Simulation summary

When an isolated system of one neutral hydrogen atom and one neutral zinc atom (lowest-energy electronic solution found, classical scattering integral over the repulsive part of the pair potential, energy as E_CM) is calculated with scalar-relativistic MP2 (remark: not checked against measurements), the σ_m at 100 eV is 0.766 Å², the σ_m at 300 eV is 0.350 Å², the σ_m at 1000 eV is 0.128 Å² and the σ_m at 3000 eV is 0.0391 Å².
We ran scalar-relativistic MP2 on an isolated pair of neutral Ni and Cd atoms (lowest electronic state found, classical scattering by the repulsive part of the potential, by centre-of-mass energy) (remark: not checked against measurements; less sure, as one determinant describes the pair poorly; far from CCSD(T), as second order isn't enough) and found that its σ_m at 100 eV is 4.31 Å² and its σ_m at 300 eV is 2.69 Å².